Computed values

Q: What does r²SCAN+rVV10 give for ordered TiSe1.75S0.25 (Cm)?
A: The calculated bandgap energy is 0.00 eV.